Calculated properties

Within LDA, the (100) surface of B3N2As (space group Imm2) (7.1 Å film) is found to have a CBM depth below vacuum of 4.48 eV.